With PBE, we obtain for the (11-20) surface of TiNbN2 in P-6m2 (8.9 Å film) an average DOS within approximately ±0.2 eV of the Fermi level of 0.665 states/eV per atom.
With PBEsol, we obtain for the TiVO4 (100) surface in I-4m2, #119 (film thickness 7.5 Å) an average DOS within approximately ±0.2 eV of the Fermi level of 0.388 states/eV per atom, a spin polarization near EF of 75.38 % and a max. atomic spin moment ms of 1.046 Bohr magnetons.